formula  symmetry  experiment  method  E_f [eV per atom]
LiLaTi2Te6  Cmc21  -  r²SCAN  -1.03
ZnSiSe3  #122  -  r²SCAN+rVV10  -0.61
Ga4Te3Se3  #1  -  r²SCAN+rVV10  -0.53
Hf4C3N  Pm-3m  -  r²SCAN  -1.35
Al10Rh3Sr2Si4  #139  -  r²SCAN  -0.60
beryllium silicon nitride  #26  -  r²SCAN+rVV10  -1.45
Ti3SbB3O13  #146  -  r²SCAN  -2.64
Sr4PbTe5  R-3m  -  r²SCAN+rVV10  -1.72
Ni10Si2AsO16  #166  -  r²SCAN  -1.53
Cs4CuCdSnAs  P21/m  -  r²SCAN  -0.34
Be2LiBS4  #82  -  r²SCAN  -0.99
Be6B  R-3  -  r²SCAN  0.28
MgZnSb4  F222  -  r²SCAN  -0.13
NiH10As4O16  #2  -  r²SCAN+U+rVV10  -1.23
zinc monoantimonide  #194  ZnSb (rhombic, Pbca): formation enthalpy = -19 kJ/mol, or -0.0985 eV/atom (298 K)  r²SCAN+rVV10  0.05
NaInCl2  Cm  -  r²SCAN+rVV10  -1.52
Zr5RuSb3  P63/mcm  -  r²SCAN  -0.72
MnSm2N2  #139  -  r²SCAN  -1.38
BaCaSiO3CN2  #9  -  PBE0  -2.11
OsAs2P2  #14  -  r²SCAN  -0.26
IrSbTe  #198  -  SCAN  -0.51
Na2KPO4  #31  -  r²SCAN  -2.37
Sr2Ac3N3H4  I4/mmm  -  r²SCAN  -0.92
BiLaTeO6  #19  -  r²SCAN  -2.00